Calculated properties

Compound  Case  Theory  Remark  Segregation energy from a substitutional site in bulk CuAl2 (negative if bound) [eV]
Zn on the Cu site at the (112)[1-10] symmetric tilt grain boundary in θ-CuAl2  Cu substitutional site, 1.5 Å off the boundary plane, 1 solute/0.83 nm²  r²SCAN  not checked against measurements  0.03